Within PET-MAD-S 1.6 (machine-learned potential), rhombohedral TaCu [#166] (+1.5% biaxial strain in the (0001) plane) is found to have an elastic strain energy of 7.090 meV atom⁻¹ and a mean in-plane normal stress in the tension-positive convention of 4.563 GPa.
Within r²SCAN, monoclinic Ti2TaCo3 [#8] (-0.8% uniaxial strain along [001]) is found to have a lattice constant a of 11.31 Å, a b-axis length of 3.691 Å, a c-axis length of 7.672 Å, a ρ of 9.404 g/cm^3, a mean nearest-neighbor separation of 2.452 Å and a shortest Co–X distance (X in the first shell) of 2.383 Å.
orthorhombic Pd2Au2In3Sn [#38] (+1.2% uniaxial strain along [001]) was studied in GGA-PBEsol, where its N(E) within ~0.4 eV of EF equals 0.340 states/eV per atom and its uniaxial stress (tension positive) equals 1.028 GPa.
Within RPBE, tetragonal PbTiO3 [P4mm] (+3% uniaxial strain along [110], other dimensions held) is found to have a theoretical Eg^dir of 2.920 eV.